Formula	Case	Method	Remark	Result
film of Ag(001) on calcite-type MgCO₃(101̄4)	-	r²SCAN+rVV10	-	equilibrium interfacial distance d0 2.48 Å
interstitial fluorine segregated at the TiSi(111)/Si(001) interface	1.12×10¹⁴ per cm²	HSE06	another sort of site lies lower; a nearly equal site gives another shift; an idealized interface; the same calculation in r2SCAN failed its lab check	E(interstitial in Si interior) − E(main interface site) 1.91 eV; energy change on moving from the main interface site to an interstitial site in the interface 0.00 eV; ΔE(X_Si, interface) vs. main interface site -0.31 eV; interstitial energy in the TiSi interior with respect to the main interface site 2.88 eV
NiS(101̄1)/Na₃P(101̄0) Schottky contact	-	r²SCAN+rVV10 with HSE06 band edges	this method failed a lab check: a barrier's change between two metals on one substrate	barrier height ΦBn 0.64 eV; barrier height ΦBp 0.52 eV
TiCr2 on AlGaN2(0001)	-	r2SCAN	-	energy per unit interface area -0.50 J/m^2
amorphous Pr₀.₇Ta₀.₃O₁.₈ on GaN	-	r²SCAN with hybrid band edges	a learned potential made the glass; this method failed a lab check: barrier for electrons; 4f levels left out	CBO (insulator minus the semiconductor) 1.675 eV
YIr₂/c-BN(001)	-	r2SCAN	-	energy per unit interface area 3.43 J/m^2
junction between AlN and AlₓGa₁₋ₓN (x = 0.5625) (substrate: AlN(0001))	-	HSE06 + SOC	-	Ec(second layer) - Ec(first layer) -0.743 eV; calculated band gap of the first layer 5.636 eV; calculated band gap of the second layer 4.539 eV
CaSi/Si(111), with Ag segregation	-	r2SCAN	-	energy per unit interface area 0.57 J/m^2
Fm-3m Ag(110) on P-3m1 CaZn2As2(0001)	-	r²SCAN+rVV10	-	shortest interfacial contact distance 2.51 Å; interface dipole potential 0.12 eV
amorphous BO₁.₀₉N₀.₂₇ on 1L MoS₂	-	r2SCAN	a learned potential made the glass; this method failed its lab check	dielectric film density 1.680 g/cm3; optical permittivity of the dielectric 2.234
CoAl on BP(110)	-	r²SCAN with HSE06 band edges	this method failed a lab check: a barrier's change between two contacts on one III–V crystal; this method failed a lab check: a barrier's change between two nitrides or other such compounds on Si or Ge	barrier height ΦBn 1.39 eV; barrier height ΦBp 0.56 eV
TaCr₂/AlSb(001)	-	r²SCAN with HSE06 band edges	this method failed its lab check	barrier height ΦBn 1.11 eV; barrier height ΦBp 0.46 eV